formula & symmetry & case & theory & remark & result \\
\hline
SnSr3S4 & Pmm2, #25 & at 6 gigapascals & LDA & - & average volume per atom 23 A^3/atom \\
Cd2MgTe3 & Cmc21, #36 & - & MACE-MPA-0 (machine-learned potential) & without LO-TO splitting & highest phonon wavenumber at q = 0 (without LO–TO splitting) 227 1/cm \\